Formula  System  Method  Remark  Result
the reaction Rh(EtCp)(chd)* → Rh(cyclo[CH2CHCHCHCHCH])(EtCp)* + H* on Rh(211) precovered with 7.9 NH per nm²  1.78 nm² cell, chd: 1,3-cyclohexadiene  harmonic transition-state theory on RPBE//rev-vdW-DF2  may be too fast, as any rise to the separated fragments isn't counted  log10 of the reaction probability per collision from the gas (300 °C, if the layer doesn't block it) -24.2
reaction Ru(dmbd)(CO)3* → Ru(dmbd)(CO)2* + CO* on Ru(0001) precovered with 3.8 CO per nm²  1.59 nm² cell, dmbd: 2,3-dimethylbutadiene  harmonic transition-state theory on r2SCAN+rVV10//rev-vdW-DF2  the same calculation in rev-vdW-DF2 missed its lab check on clean surfaces' barriers; may be too fast, as any rise to the separated fragments isn't counted  log10 of the reaction probability per collision from the gas (300 °C, if the layer doesn't block it) 0.0
Si2H6(ad) → SiH3SiH2(ad) + H(ad) on NiSi(111) (Ni/Si-terminated) with dmap precoverage 1.9 nm⁻²  1.54 nm² cell, dmap: 1-dimethylamino-2-propoxide  harmonic transition-state theory on RPBE//rev-vdW-DF2  the layer has a lower arrangement that the search missed; the surface itself rearranges  log10 of the reaction probability per collision from the gas (300 °C, if the layer doesn't block it) -8.6
the reaction CH3OH* → CH3* + OH* on Mo(321) precovered with 1.2 PhEt per nm²  1.67 nm² cell, PhEt: ethylbenzene  harmonic transition-state theory on r2SCAN+rVV10//rev-vdW-DF2  the same calculation in rev-vdW-DF2 missed its lab check on clean surfaces' barriers; any barrier to entering the layer is left out  log10 of the reaction probability per collision from the gas (300 °C, if the layer doesn't block it) -1.1
*CH3CH(CH3)OH → *CH3CH(CH2)OH + *H on CH2CHCH2*-precovered Ir(111), 2.9 CH2CHCH2* nm⁻²  supercell area of 1.03 nm²  harmonic transition-state theory on RPBE//rev-vdW-DF2  the layer rearranges into a higher form than its reference, and a lower one may exist; any barrier to entering the layer is left out; may be too fast, as any rise to the separated fragments isn't counted  log10 of the reaction probability per collision from the gas (300 °C, if the layer doesn't block it) -22.4
the reaction SiH2Cl2* → SiH2Cl* + Cl* on Si-terminated TaSi2(10-12) precovered with 15.7 F per nm²  1.53 nm² cell  harmonic transition-state theory on r2SCAN+rVV10//rev-vdW-DF2  the same calculation in rev-vdW-DF2 missed its lab check on clean surfaces' barriers; the layer has a lower arrangement that the search missed; the surface itself rearranges; counts from the reactant's rearranged layer; the top may be too high, as its layer is in a higher form than the reactant's; the search may have missed a lower arrangement of the layer; may include a further rebuilding of the surface  log10 of the reaction probability per collision from the gas (300 °C, if the layer doesn't block it) -29.0
the reaction Rh(CH2CHCH2)(CO)2* → Rh(CH2CHCH2)(CO)* + CO* on Al/Rh-terminated RhAl(110) precovered with 4.0 C2H5 per nm²  1.01 nm² cell  harmonic transition-state theory on rev-vdW-DF2  this method missed its lab check on clean surfaces' barriers; may be too fast, as any rise to the separated fragments isn't counted  log10 of the reaction probability per collision from the gas (300 °C, if the layer doesn't block it) 0.0
reaction Si2H6* → 2 SiH3* on Si-terminated C54-TiSi2(111) precovered with 15.4 F per nm²  supercell area of 1.36 nm²  harmonic transition-state theory on r2SCAN+rVV10//rev-vdW-DF2  the same calculation in rev-vdW-DF2 missed its lab check on clean surfaces' barriers; the layer has a lower arrangement that the search missed; the surface itself rearranges; counts from the reactant's rearranged layer; the top may be too high, as its layer is in a higher form than the reactant's; may include a further rebuilding of the surface; only an estimate, as no saddle converged  log10 of the reaction probability per collision from the gas (300 °C, if the layer doesn't block it) -26.7
reaction Si2H6* → 2 SiH3* on Si-terminated tetragonal MoSi2(112) precovered with 5.6 I per nm²  supercell area of 1.24 nm²  harmonic transition-state theory on rev-vdW-DF2  this method missed its lab check on clean surfaces' barriers; the barrier may be far too high, as the path may not begin at the reactant's lowest pose; the surface itself rearranges; the layer rearranges into a higher form than its reference, and a lower one may exist; the search may have missed a lower arrangement of the layer  log10 of the reaction probability per collision from the gas (300 °C, if the layer doesn't block it) -16.5
splitting of Al(CH3)3* into Al(CH3)2* and CH3* on the aluminum-terminated (100) face of RuAl already carrying 14.9 adsorbed fluorine atoms per square nanometer  supercell area of 1.07 nm²  harmonic transition-state theory on r2SCAN+rVV10//rev-vdW-DF2  the same calculation in rev-vdW-DF2 missed its lab check on clean surfaces' barriers; the surface itself rearranges; any barrier to entering the layer is left out  log10 of the reaction probability per collision from the gas (300 °C, if the layer doesn't block it) -3.5
the reaction SiH3N(CH3)2* → N(CH3)2* + SiH3* on Si-terminated NbSi2(10-12) precovered with 16.9 Nb per nm²  1.53 nm² cell  harmonic transition-state theory on rev-vdW-DF2  this method missed its lab check on clean surfaces' barriers; the surface itself rearranges; counts from the reactant's rearranged layer; the layer is metastable; only an estimate, as no saddle converged; may be too fast, as any rise to the separated fragments isn't counted  log10 of the reaction probability per collision from the gas (300 °C) 0.0
SiH2Cl2* → SiH2Cl* + Cl* on the Ni-terminated (100) surface of δ-Ni2Si (b < a < c setting) with 5.7 CO/nm² preadsorbed  supercell area of 1.05 nm²  harmonic transition-state theory on optB88-vdW//rev-vdW-DF2  the same calculation in rev-vdW-DF2 missed its lab check on clean surfaces' barriers; the barrier may be too high, as the path starts above the reactants' lowest state; the saddle has no imaginary mode on a rigid slab; the layer rearranges into a higher form than its reference, and a lower one may exist; the barrier may be too low, as DFT didn't follow the whole path  log10 of the reaction probability per collision from the gas (300 °C, if the layer doesn't block it) -1.7
the reaction CoCp(CO)2* → Co(CO)2* + (Cp)* on Co/Si-terminated CoSi(100) precovered with 1.9 (Cp) per nm²  1.56 nm² cell  harmonic transition-state theory on optB88-vdW//rev-vdW-DF2  the same calculation in rev-vdW-DF2 missed its lab check on clean surfaces' barriers; the barrier may be far too high, as the path may not begin at the reactant's lowest pose; may be too fast, as any rise to the separated fragments isn't counted  log10 of the reaction probability per collision from the gas (300 °C, if the layer doesn't block it) 0.0
splitting of surface-bound WOF4 into adsorbed WOF3 and one fluorine adatom on the silicon-terminated (112) face of tetragonal WSi2 precovered with 7.2 hydrogen atoms per square nanometer  supercell area of 1.24 nm²  harmonic transition-state theory on r2SCAN+rVV10//rev-vdW-DF2  the same calculation in rev-vdW-DF2 missed its lab check on clean surfaces' barriers; the barrier may be too high, as the path starts above the reactants' lowest state; the layer rearranges into a higher form than its reference, and a lower one may exist; any barrier to entering the layer is left out; may be too fast, as any rise to the separated fragments isn't counted  log10 of the reaction probability per collision from the gas (300 °C, if the layer doesn't block it) -5.8
bond scission step Al(CH3)2Cl* → Al(CH3)2* + Cl* on the Al/Ir-terminated (110) facet of IrAl decorated with Al adatoms at 3.9 nm⁻²  supercell area of 1.02 nm²  harmonic transition-state theory on optB88-vdW//rev-vdW-DF2  the same calculation in rev-vdW-DF2 missed its lab check on clean surfaces' barriers; may be too fast, as any rise to the separated fragments isn't counted  log10 of the reaction probability per collision from the gas (300 °C) 0.0
reaction Co(tmeda)Cl2* → Co(CH3N(CH2)CH2CH2N(CH3)CH3)Cl2* + H* on Si-terminated CoSi2(111) precovered with 8.1 Cl per nm²  1.49 nm² cell, tmeda: tetramethylethylenediamine  harmonic transition-state theory on RPBE//rev-vdW-DF2  the barrier may be far too high, as the path may not begin at the reactant's lowest pose; the surface itself rearranges; may be too fast, as any rise to the separated fragments isn't counted  log10 of the reaction probability per collision from the gas (300 °C, if the layer doesn't block it) -36.2